Calculated properties

N12 run on ZrTi2SiO8 (Cmmm, No. 65), (100) slab, 9.5 Å film (remark: doubtful: it includes the strain energy of another functional's geometry) finished: surface energy = 0.91 J/m²
r2SCAN run on CuGa2AsTe2 (I-4m2, No. 119), (100) slab, 8.3 Å film finished: surface energy = 0.50 J/m²
SOGGA run on V9W (P2_1/m, No. 11), (010) slab, 6.3 Å film (remark: doubtful: it includes the strain energy of another functional's geometry) finished: surface energy = 2.97 J/m²
PET-MAD-S 1.6 (machine-learned potential) run on Ti3TaRu4 (P4/mmm, No. 123), (110) slab, 8.7 Å film finished: surface energy = 2.64 J/m²
HSE06 run on Ni3Sb (Pm-3m, No. 221), (111) slab, 4.2 Å film (remark: doubtful: it includes the strain energy of another functional's geometry) finished: surface energy = 1.28 J/m²
MACE-MPA-0 (machine-learned potential) run on Ag2Cu3Al2 (C2/m), (001) surface, 13.8 Å film finished: surface energy = 0.93 J/m²
r2SCAN run on K2YO6I (Fm-3m, No. 225), (110) slab, 5.8 Å film finished: surface energy = 1.23 J/m²
vdW-DF-cx run on CaIr2B2 (Fddd, No. 70), (010) slab, 6.9 Å film (remark: doubtful: it includes the strain energy of another functional's geometry) finished: surface energy = 2.26 J/m²
SCAN run on cassiterite (stannic oxide), (101) slab, 8.0 Å film (remark: doubtful: it includes the strain energy of another functional's geometry) finished: surface energy = 1.84 J/m²
PET-OMat-S (machine-learned potential) run on Ru3Ir (P-6m2, No. 187), (11-20) slab, 5.4 Å film finished: surface energy = 3.24 J/m²
MACE-MPA-0 (machine-learned potential) run on YWO4 (Cmmm, No. 65), (010) slab, 6.9 Å film finished: surface energy = 0.61 J/m²
GAM run on TiSn2 (Fddd), (010) surface, 9.7 Å film (remark: doubtful: it includes the strain energy of another functional's geometry) finished: surface energy = 0.98 J/m²